Calculated properties

* hydroxylated Al₂O₃(0001) of the α phase, with 15.3 bridging OH groups per nm², reaction O-H* + Nb(OEt)5 → O-Nb(OEt)4* + EtOH (first ligand exchange), 1.37 nm² cell: r2SCAN+rVV10 post-reaction bond distance R(Nb-O) of the newly formed bond 1.86 Å